First-principles data

formula	system	functional	remark	minimum interatomic distance between Ru of the adsorbed molecule and H of the inhibitor layer [Å]	z-position of the precursor Ru relative to the top heavy atom of the undisturbed layer [Å]	net Bader charge on the adsorbed molecule [e]
a-HfO$_2$ with a surface OH coverage of 6.7 per nm²	bis(ethylcyclopentadienyl)ruthenium adsorbed on a full inhibitor layer of butylphosphonic acid (bound by BuPO3H2 + OH* → PC4H10O3* + H2O; 3.3 per nm²), less one molecule per cell,, in-plane cell area 1.19 nm²	r2SCAN+rVV10	one patch of a glass that a learned potential made	2.57	-1.7	0.06